Computed values

Co4Ni3Ir (space group P2/m) / PBEsol / mean distance between the iridium site and the 12 closest atoms 2.521 Å
IrCo2Ni2 (space group C2/m) / r2SCAN / mean distance between the iridium site and the 12 closest atoms 2.567 Å
Mo4Rh8Co3Ir (space group Cm) / r2SCAN / mean distance between the iridium site and the 12 closest atoms 2.692 Å
Co2Ir2CuRu2 (space group Pm) / r2SCAN / mean distance between the iridium site and the 12 closest atoms 2.685 Å
Ir3PtPd3Al (space group C2/c) / PBEsol / mean distance between the iridium site and the 12 closest atoms 2.719 Å
TaIr5 (space group C2/m) / r2SCAN / mean distance between the iridium site and the 12 closest atoms 2.750 Å
FeIr3Pd3 (space group Cm) / PBEsol (remark: not the ground state) / mean distance between the iridium site and the 12 closest atoms 2.696 Å
Ir3Ni4 (space group C2/m) / r2SCAN / mean distance between the iridium site and the 12 closest atoms 2.587 Å